Calculated properties

- HfV2O4 (space group #74): r2SCAN volume 10.3 A^3/atom
- Be2Mg2Se3Te (space group #160), under uniaxial strain of -2% in the [1-100] direction: r2SCAN minimum optical phonon frequency ω_min at the Γ point (imaginary modes negative) 27.28 cm-1, relative permittivity εr (electronic contribution, averaged over directions) 5.260, directionally averaged long-wavelength refractive index 2.294